Simulation summary

Cl-modified α-Al$_2$O$_3$(0001) (O → 2 Cl, 2.9 nm⁻², from the bare surface), recoil ejection of Cl from the surface, 1.37 nm² slab at 0 K, Cl launched along the outward normal from 0.24 Å below the top atom, 2 bonds to substrate Al by r²SCAN -> mean chlorine-aluminum bond length to the surface before the kick 2.29 angstrom, net Bader charge of the kicked chlorine atom prior to recoil -0.81 e, average Bader charge on the bonded Al neighbours prior to recoil 2.45 e